Simulation summary

manganese disilicide [I4/mmm] | SevenNet-l3i5 (machine-learned potential) (remark: doubtful: it relaxed to a cell whose proportions differ from the given one's by over 8%) | B_0: 201 GPa